Task: estimate the PBEsol ΔSCF on r2SCAN+rVV10 geometries result for a surface Hf atom (bonded to 4 O and 3 F; 2.7 Å below the adsorbate-free surface's top heavy atom) beside intact adsorbed SiMe3Cl on fluorinated (-111) surface of monoclinic HfO2 with 18.3 F atoms per nm² (adsorbed at an areal density of 0.76/nm²) (remark: its lab check passed, but had no case like this; the surface is metastable, as it has a lower form; a bond of the surface opens; less sure for a transition metal in a compound).
Answer: ΔBE(Hf 4f7/2) vs. the substrate peak 0.71 eV

Task: estimate the PBEsol ΔSCF on r2SCAN+rVV10 geometries result for a Hf atom (in ClH4HfN2; bonded to 2 N and Cl, and to 4 N of the surface) of the adsorbed product of the step N-HfCl2(NH2)* + NH3 → N-HfCl(NH2)2* + HCl (earlier: HfCl4 binds at N-H and loses Cl as HCl, then NH3 replaces the grafted group's Cl with NH2, releasing HCl) on β-Si3N4(0001) (6.0 NH2/nm², 6.0 NH/nm²) (adsorbed at an areal density of 0.67/nm²) (remark: not checked against measurements; the product may have lower forms; less sure for a transition metal in a compound).
Answer: EB(Hf 4f7/2) − EB(Hf 4f7/2 of Hf bonded to 4 Cl in gas-phase HfCl4) -4.77 eV